Q: What does rVV10 give for O$_{3}$S (space group P2$_{1}$/c, monoclinic) (under biaxial strain of +2.25% in the (001) plane, other dimensions fixed)?
A: The lowest zone-center optical phonon frequency (negative if imaginary) is 41.69 1/cm.